DFT results

tetragonal Hg$_4$MgSeTe$_4$ [I$\bar{4}$] (-0.75% uniaxial strain along [110]) was studied in PBE, where its lattice constant c equals 6.571 Å, its density equals 6.730 g/cm³, its mean distance to the nearest neighbour equals 2.774 Å, its shortest distance from Mg to its first shell of neighbours equals 2.812 Å, its longest distance from Mg to its first shell of neighbours equals 2.814 Å and its mean transverse strain equals 0.287 %.
Within PBE, trigonal Hf$_2$CrN$_3$ [P$\bar{3}$m1] (+1.5% biaxial strain in the (0001) plane) (remark: doubtful) is found to have a lattice constant c of 7.339 Å and a shortest distance from Hf to its first shell of neighbours of 2.235 Å.
Within PBE, tetragonal AgCu$_2$AuSn$_2$ [I4mm] (-1% biaxial strain in the (100) plane) is found to have a lattice constant c of 12.69 Å, a density of 9.900 g/cm³, a mean distance to the nearest neighbour of 2.706 Å, a shortest distance from Cu to its first shell of neighbours of 2.658 Å, a longest distance from Cu to its first shell of neighbours of 2.974 Å and a strain normal to the (100) plane of 1.050 %.
Within PBE, tetragonal AgCuIn$_2$Se$_2$S$_2$ [P$\bar{4}$] (+0.8% biaxial strain in the (100) plane) is found to have a lattice constant c of 11.83 Å, a density of 5.108 g/cm³, a mean distance to the nearest neighbour of 2.462 Å, a shortest distance from Se to its first shell of neighbours of 2.482 Å, a longest distance from Se to its first shell of neighbours of 2.649 Å and a strain normal to the (100) plane of -1.136 %.
NaCrSe2 [R-3m] (-0.75% uniaxial strain along [1-100]) was studied in PBEsol, where its lattice constant c equals 20.26 Å, its density equals 4.813 g/cm³, its mean distance to the nearest neighbour equals 2.629 Å, its shortest distance from Cr to its first shell of neighbours equals 2.522 Å, its longest distance from Cr to its first shell of neighbours equals 2.529 Å and its mean transverse strain equals 0.216 %. In the lab, unstrained NaCrSe2 (rhombohedral, R-3m) shows a = 3.729, c = 20.48 Å.
Within PBE, tetragonal Y$_2$Co$_2$AlAs [P4mm] (remark: doubtful) is found to have a lattice constant c of 6.668 Å.
Within rev-vdW-DF2, VCrAs2Cl2 [P-6m2] (+0.5% uniaxial strain along [11-20]) is found to have a lattice constant c of 26.39 Å, a density of 4.997 g/cm³, a mean distance to the nearest neighbour of 2.424 Å, a shortest distance from Cl to its first shell of neighbours of 2.306 Å, a longest distance from Cl to its first shell of neighbours of 2.391 Å and a mean transverse strain of -0.159 %.
Within PBEsol, rhombohedral Ru$_4$GeSi$_3$ [R3] (+3.6% biaxial strain in the (11-20) plane) is found to have a lattice constant c of 8.550 Å, a density of 8.432 g/cm³, a mean distance to the nearest neighbour of 2.395 Å, a shortest distance from Si to its first shell of neighbours of 2.364 Å, a longest distance from Si to its first shell of neighbours of 3.087 Å and a strain normal to the (11-20) plane of -2.445 %.